compound; space group; system; theory; result
trigonal In3Ga3P5As; P3m1; -; HLE16; theoretical energy band gap 0.74 eV
trigonal CaRuNiO6; P312; at the lattice parameters of BaRuNiO6; r2SCAN meta-GGA; total magnetic moment per atom 0.22 Bohr magnetons per atom
rhombohedral Ta2GaC; R3m; -; rev-vdW-DF2; minimum optical phonon frequency ω_min at the Γ point (imaginary modes negative) 97.47 cm⁻¹
BaIrF6; R-3m; -; r2SCAN meta-GGA; "a-axis length 7.494 Å; lattice parameter c 7.251 Å; density 6.266 g/cm^3; mean nearest-neighbor separation 2.049 Å"